Simulation summary

- adsorbed HBr on a bare α-Al₂O₃ (0001) surface, coverage 0.73 per nm², reacted: split into Br (on Al) and H (on O), 1 Br-H bond opened: r2SCAN+rVV10 shortest bond from adsorbate Br to surface Al 2.28 Å, shortest bond from adsorbate H to surface O 0.97 Å